Computed values

Li₂ZrRh₄Bi (R3̄m, #166) by PET-OMAD-S (machine-learned potential) → formation energy -0.48 eV per atom
AuGe2 (Fm-3m), (311) surface, 7.5 Å film by PBEsol → density of states within about 0.2 eV of the Fermi level 0.341 states/eV per atom
Cd2Zn2Te3Se (Fmm2) by PBE+D3 (remark: doubtful: it includes the strain energy of another functional's geometry) → energy of mixing from CdZnTe2 and CdZnSe2 in the P-4m2 structure 8.307 meV/atom
alpha-Si₃N₄, Ga(Si) defect (site 2 of 2), 1/12 substitution by MACE-MPA-0+D3(BJ) (machine-learned potential) → substitution energy 2.98 eV
LiMgN (Pnma), neutral H interstitial, 24-atom cell by PBEsol → largest shift of a host atom 0.343 Å
zinc-blende GaP (F-43m), (110) surface, 3.8 Å film by PET-OMat-S+D3(BJ) (machine-learned potential) → surface energy 0.85 J/m² [measured: surface energy = 1.9 J/m² (zinc-blende, (110) face)]
InBi (P4/nmm, #129), Ge(In) defect, x_Ge = 25% by LDA → density of states within about 0.4 eV of the Fermi level 0.372 states/eV per atom
α-cristobalite GeO₂ (P4₁2₁2, #92), Al(Ge) defect, 1/8 substitution by mBJ → net spin moment of the cell 1 μB, largest spin moment on one atom 0.264 μB
GaTaO₄ (I4₁/amd, #141), (110) slab, t_film = 6.8 Å by HSE06@PBE → ionization potential 8.80 eV
baddeleyite (ZrO₂), (001) slab, t_film = 8.0 Å by r²SCAN (remark: doubtful: the cells may differ in a second way, such as a distortion that only some of them made, so their differences needn't come from the stated change) → ionization potential 7.42 eV
Li₂Ag (R3m, #160), (112̄0) slab, t_film = 7.4 Å by PBE → mean distance to the nearest neighbour 2.684 Å, distance between the film's outermost nuclei 6.734 Å, shortest distance between two atoms 2.665 Å
AsPTe₃ (C2/m, #12), 2D sheet, 1 layer thick by optB86b-vdW → ionization potential 4.65 eV
RuMnO4 (Cmmm), (010) surface, 6.4 Å film by PBE (remark: doubtful) → surface energy 0.67 J/m²
ordered InP₀.₅Sb₀.₅ (R3̄m, #166), (112̄0) slab, t_film = 4.0 Å by PBE → calculated band gap 0.00 eV
YSc2N3, (110) film, about 9 Å thick ({100} on the underlying cubic axes), with Al for the outermost Y by PBE → electron affinity 3.79 eV
zircon-type BTaO₄, (110) slab, t_film = 8.8 Å by PBEsol → calculated smallest direct gap 3.342 eV
NaSb (P2₁/c, #14), (001) slab, t_film = 16.4 Å by PBEsol → calculated smallest direct gap 0.793 eV [measured: bulk NaSb (monoclinic, P21/c): band gap = 0.8 eV (approximate)]
MoB₄ (Immm, #71), (110) slab, t_film = 7.6 Å by PBE → mean distance to the nearest neighbour 1.826 Å, distance between the film's outermost nuclei 5.662 Å, shortest distance between two atoms 1.679 Å
Cr3Si-type Nb₃Al by PBE → density of states within about 0.4 eV of the Fermi level 1.312 states/eV per atom
SnGeSe2 (P21/m), sheet, 4 layers by LDA → ionization potential 4.93 eV
OsFeNi₆ (C2/m, #12), neutral Va(Ni) defect (next to 2 Fe, 8 Ni and 2 Os), 32-atom supercell, elemental reference states by PET-OMat-S (machine-learned potential) → formation energy 1.55 eV
CuSnO₂ (P4mm, #99), 2D sheet, 1 layer thick by optB86b-vdW (remark: doubtful: it includes the strain energy of another functional's geometry) → formation energy -0.91 eV per atom
ordered In₀.₅Ga₀.₂₅Al₀.₂₅P (P1, #1), Ge(Ga) defect, -2% biaxial strain in the (001) plane (indexed on the ordered cell), 1 in 4 by PBEsol → lattice constant a 3.918 Å, lattice constant b 6.787 Å, lattice constant c 7.086 Å, mean distance from the doped site to its 4 nearest neighbours 2.370 Å, change in volume per atom 0.583 %
InGa2ScO6 (Cm) by PBEsol → volume 12.1 Å³ per atom
NiZnGaBi (P3m1) by LDA (remark: without LO-TO splitting) → highest zone-center phonon frequency 258 cm⁻¹
LaScTa₂O₈ (C2, #5) by LDA → volume 11.9 Å³ per atom
θ-Al₂O₃, (100) slab, t_film = 5.8 Å by PBE → electron affinity 2.81 eV [measured: Al2O3 (phase not stated): electron affinity = 1.35 eV]
Mg₄GaBi (R3̄m, #166), (112̄0) slab, t_film = 9.3 Å by PBEsol → mean distance to the nearest neighbour 2.728 Å, distance between the film's outermost nuclei 7.631 Å, shortest distance between two atoms 2.604 Å
La₂SbBi (R3̄m, #166), (112̄0) slab, t_film = 4.6 Å by PBEsol → electron affinity 3.19 eV
ordered ZnSn₀.₅Si₀.₅O₃ (Cm, #8) by PBE+rVV10L (remark: doubtful: it includes the strain energy of another functional's geometry) → formation energy -1.78 eV per atom
ordered In₀.₅Al₀.₅Sb (R3m, #160), (112̄0) slab, t_film = 9.0 Å by PBEsol → mean distance to the nearest neighbour 2.704 Å, distance between the film's outermost nuclei 7.644 Å, shortest distance between two atoms 2.660 Å
ordered W₀.₇₅Mo₀.₂₅Si₂ (Cmmm, #65), (010) slab, t_film = 11.8 Å by vdW-DF-cx → density of states within about 0.2 eV of the Fermi level 0.463 states/eV per atom